First-principles data

At the r²SCAN level, orthorhombic PdCrW2O8 in Cmmm shows a total magnetic moment per atom of 0.17 μB/atom.
At the r2SCAN+rVV10 level, triclinic K2GeSe3 in P-1 shows a total magnetic moment per atom of 0.00 μB/atom.
At the r²SCAN level, monoclinic Ca3LaO4 in C2/m shows a total magnetic moment per atom of 0.00 μB/atom.
At the r²SCAN level, Zr7GeO16 in P1 shows a total magnetic moment per atom of 0.00 μB/atom.